- O interstitial near the interface of SiO2 and Si0.5Ge0.5(001) strained to Si, distance to interface 1 = 0.3 Å, in a-SiO2, CN(Si) = 2 at q = 0, CN(Si) = 2 at q = -2: HSE06 (remark: one site in one model; one charge is only metastable; its rebonding leaves an atom further out short of a bond; this method missed its lab check; includes rebonding) vertical level above valence band of Si0.5Ge0.5 (charge -1 to 0) -0.23 eV, relaxation energy after the vertical transition (charge -1 to 0) 3.59 eV, mass-weighted displacement ΔQ between the charge states (0/-1) 17.0 amu^½ Å